First-principles data

At the TPSS level, RhRu (space group Pm-3m) shows a ΔEf of 0.52 eV per atom.
According to PBEsol on HSE06 bands with spin–orbit coupling, ZrOTe (space group P4/nmm) has an orientation-averaged electron mobility at 300 K of 20.31 cm² V⁻¹ s⁻¹, an electron mobility (⊥ c, 300 K) of 24.62 cm² V⁻¹ s⁻¹, a μe,∥c (300 K) of 11.69 cm² V⁻¹ s⁻¹, a one-third of the trace of the hole mobility tensor at 300 K of 114.9 cm² V⁻¹ s⁻¹, a hole mobility in the ab plane at 300 K of 145.7 cm² V⁻¹ s⁻¹ and a hole mobility parallel to c at T = 300 K of 53.42 cm² V⁻¹ s⁻¹.
According to LDA, NbH (space group Cccm) has a ΔEf of -0.43 eV per atom.
At the vdW-DF3-opt2 level, ordered Sr0.5Ca0.5F (space group R-3m) (remark: doubtful) shows a Fermi-surface average of vF of 2.719 10⁵ m/s.
At the r²SCAN level, TiWAl (space group Fmm2) shows an electrical resistivity at 300 K of 59.8 μΩ-cm.
At the vdW-DF3-opt2 level, Sr3Bi2 (space group P-3m1) shows a calculated band gap Eg of 0.21 eV.
According to PET-MAD-S 1.6 (machine-learned potential), In4Al4PAs7 (space group R3m) has a lowest optical-branch frequency at the BZ center (negative for an imaginary mode) of 26.57 cm-1.
At the MACE-MPA-0 (machine-learned potential) level, FeCd2Ag (space group P4/mmm) shows a G_Hill of 27.66 GPa, a Hill-averaged Young's modulus of 74.55 GPa, an elastic modulus C11 of 128.3 GPa, an elastic modulus C12 of 45.64 GPa, an elastic modulus C13 of 70.62 GPa and an elastic modulus C33 of 104.0 GPa.
At the PBEsol level, Hf2TiC3 (space group I4/mmm) (in the Hf2ZrC3 lattice) shows a phonon-limited basal-plane resistivity at 300 K of 30.98 μΩ-cm, a phonon-limited electrical resistivity ρc at 300 K of 28.43 μΩ-cm, an electron-phonon coupling constant λ of 0.307 and an electron mean free path at 300 K of 11.17 nm.
According to PBEsol, Li3N (space group Pm-3m) (uniaxially strained by +1% along [001]) has a calculated min. direct gap of 1.641 eV.
At the HSE06 level, HfNiZn2 (space group F-43m) shows an incompressibility of 132 GPa.
According to r2SCAN+D3(BJ)-ATM, YAl3O6 (space group R-3) has a ΔEf of -3.28 eV per atom.
According to PBEsol, Tl2CuSbS4 (space group I-42m) has a lowest optical-branch frequency at the BZ center (negative for an imaginary mode) of 12.20 cm-1.
At the r²SCAN level, PbMgSSe (space group P-4m2) (in the CdMgSSe lattice) shows a lowest optical-branch frequency at the BZ center (negative for an imaginary mode) of -83.45 cm-1.
According to PBEsol, BaZrN2O8 (space group P-3m1) has a me* of 0.77 m₀.
At the PBEsol level, Ga3B2Bi5 (space group I-4m2) shows an elastic modulus C33 of 79.43 GPa, an elastic modulus C44 of 31.83 GPa, a Hill-averaged Poisson ratio of 0.295, an aggregate compressional wave velocity VP of 3.303 km s⁻¹, a S-wave velocity of the polycrystalline material of 1.780 km s⁻¹ and a Debye temperature from elastic wave velocities of 197.4 K.